{"compound": "Ag2GaAlO4", "space_group": "P-3m1", "method": "DFT-HSE06", "computed smallest direct gap [eV]": 3.950}
{"compound": "GaAlAsSb", "space_group": "R3m", "system": "+2% (0001) biaxial strain, out-of-plane dimension fixed", "method": "HSE06@PBE", "computed smallest direct gap [eV]": 0.631}
{"compound": "Al4As3Sb", "space_group": "Pmm2", "system": "same cell size and shape as Ga4As3Sb", "method": "DFT-PBEsol", "computed smallest direct gap [eV]": 0.758}
{"compound": "Y2InAlN4", "space_group": "P3m1", "method": "DFT-PBEsol", "computed smallest direct gap [eV]": 1.142}